Simulation summary

## TiRuO₄ (Cmmm)
r2SCAN+DMFT at 600 K with no U on the anions, paramagnetic, from the conductivity under 0.5 eV results
DMFT plasma frequency from the optical conductivity below 0.5 eV: 2.75 eV

## Mn2Fe3Al4 (P-3m1), double counting: fixed, kelvin: 600, wavelength: 633
r2SCAN+DMFT at 600 K with a fixed double counting, paramagnetic, from the conductivity under 0.5 eV results
DMFT plasma frequency from the optical conductivity below 0.5 eV: 3.79 eV